We ran r2SCAN with spin–orbit coupling on CdBeTe2 (space group Pmn21) and found that its S (undoped, τ ∝ 1/DOS, 900 K) is -334 uV/K.

We ran DFT-r2SCAN on Al5 W1 (space group P6_322, no. 182) and found that its shortest Al–Al bond length is 2.73 Å and its minimum W–Al interatomic distance is 2.73 Å.

We ran r2SCAN+rVV10 on Ba3 Pt1 Se2 (space group Immm, no. 71) (absolute temperature 300 K) and found that its lattice thermal conductivity (kL) is 3.7 W/m·K, its lattice thermal conductivity without isotope scattering is 3.7 W/m·K, its lattice thermal conductivity including grain-boundary scattering (100 nm grains) is 2.6 W/m·K, its lattice contribution to the thermal diffusivity is 3.1 mm²/s, its volumetric heat capacity at constant volume is 1.17 MJ/(m³ K) and its anharmonic linewidth/frequency (heat-capacity-weighted, %) is 1.2.

When Ca1 O10 P2 V2 (space group Fdd2, no. 43) is calculated with r2SCAN+U, the maximum phonon frequency is 1150 cm-1, the highest zone-center longitudinal optical phonon frequency is 1141 cm-1, the arithmetic mean of the phonon frequencies is 479 cm-1, the θD (from mean phonon frequency) is 920 K, the maximum phonon gap is 150 cm-1 and the ZPE is 89.2 meV/atom.

When Li1 Nd1 O6 Ti2 (space group Pmc2_1, no. 26) (absolute temperature 300 K) is calculated with DFT-r2SCAN, the κ_lat (a axis) is 4.4 W/m·K, the κL along b is 4.3 W/m·K and the c-axis phonon thermal conductivity kph is 4.3 W/m·K.

When B2 Er1 Ir3 (space group P6/mmm, no. 191) is calculated with DFT-r2SCAN, the plasma frequency is 4.4 eV, the rms Fermi velocity √⟨v_F²⟩ is 0.57 ×10⁶ m/s, the logarithmic average phonon frequency ω_log is 9.2 meV, the root-mean-square phonon energy ħω_2 weighted by electron–phonon coupling is 20 meV, the EPC constant λ × second moment of the phonon energy ⟨ω²⟩ is 450 meV² and the phonon energy at which the cumulative electron-phonon coupling λ(ω) reaches half its total is 7.2 meV.

When As1 Ru1 Te1 (space group P2_1/c, no. 14) (absolute temperature 300 K) is calculated with DFT-r2SCAN, the cutoff frequency for 50% of the phonon heat transport is 73 cm-1 and the cutoff frequency for 90% of the phonon heat transport is 166 cm-1.

When positive charge carriers (holes) in B1 La1 Pt2 (space group P6_222, no. 180) is calculated with r2SCAN with spin–orbit coupling (remark: The undoped crystal's own electrons and holes change the coefficient by 10 μV/K or more up to 10²¹ per cm³ at 300 K, up to 10²¹ at 600 K and up to 10²¹ at 900 K, and the second set's often at heavier doping and lower temperature too. Those values, of which some even have their sign reversed, hang on the overlap, and on giving electrons and holes the same relaxation time. r2SCAN can close a real gap. HSE06 gives these bands no gap), the S at carrier concentration 1e+18 cm⁻³ and T = 900 K is -3 uV/K, the S at carrier concentration 1e+19 cm⁻³ and T = 900 K is -3 uV/K, the S at carrier concentration 1e+20 cm⁻³ and T = 900 K is -3 uV/K and the S at carrier concentration 1e+21 cm⁻³ and T = 900 K is -1 uV/K.

We ran DFT-r2SCAN on Ir1 Na3 O4 (space group Cmmm, no. 65) (absolute temperature 600 K) and found that its cubic anharmonicity of the forces at classical thermal amplitudes as a percentage of the harmonic term is 28, its four-phonon percentage of the total scattering rate of heat-carrying phonons is 30 and its off-diagonal contribution to lattice thermal conductivity in percent is 9.

We ran DFT-r2SCAN on Au1 Ca1 In1 (space group Pnma, no. 62) and found that its maximum phonon frequency is 189 cm-1, its arithmetic mean of the phonon frequencies is 110 cm-1, its θD (from mean phonon frequency) is 211 K, its maximum phonon gap is 0 cm-1, its ZPE is 20.5 meV/atom and its constant-volume specific heat (Cv, 298 K) is 0.207 J g⁻¹ K⁻¹.

When Ba3 Fe2 O9 Ti1 (space group P6_3mc, no. 186) is calculated with r2SCAN+U and HSE06, the largest ωLO among the polar modes is 775 cm-1.

We ran r2SCAN+U on Ba2La2MnW2O12 (space group R-3m) and found that its E above hull is 41 meV/atom and its mass per unit volume is 7.49 g/cm^3.

We ran r2SCAN+rVV10 on Ca3Bi2 (space group P-3m1) (at 300 K) and found that its median free path ℓ of the phonons that carry heat is 31 nm, its median speed of heat-carrying phonons is 2.1 km/s and its median lifetime of heat-carrying phonons is 14 ps.

We ran DFT-r2SCAN on ZnTeO4 (space group Pnc2) (remark: signs depend on the cell's orientation) and found that its ionic contribution to the clamped EO tensor element r51 is -0.30 pm/V, its ionic contribution to the clamped EO tensor element r42 is -0.27 pm/V, its ionic contribution to the clamped EO tensor element r13 is 0.01 pm/V, its ionic contribution to the clamped EO tensor element r23 is 0.24 pm/V and its ionic contribution to the clamped EO tensor element r33 is -0.51 pm/V.

When free carriers (electrons) in O1-NiO2 is calculated with HSE06 with spin–orbit coupling, the maximum PF/τ at 300 K is 24 ×10¹⁰ W/(m K² s), the maximum PF/τ at 600 K is 64 ×10¹⁰ W/(m K² s) and the maximum PF/τ at 900 K is 100 ×10¹⁰ W/(m K² s).

We ran r2SCAN with spin–orbit coupling on positive charge carriers (holes) in Ag1 Cu2 Sb1 Se4 (space group I-42m, no. 121) (remark: The undoped crystal's own electrons and holes change the coefficient by 10 μV/K or more up to 10²⁰ per cm³ at 300 K, up to 10²⁰ at 600 K and up to 10²¹ at 900 K, and the second set's often at heavier doping and lower temperature too. Those values, of which some even have their sign reversed, hang on the overlap, and on giving electrons and holes the same relaxation time. r2SCAN can close a real gap) and found that its maximum PF/τ at 300 K is 12 ×10¹⁰ W/(m K² s), its maximum PF/τ at 600 K is 39 ×10¹⁰ W/(m K² s) and its maximum PF/τ at 900 K is 57 ×10¹⁰ W/(m K² s).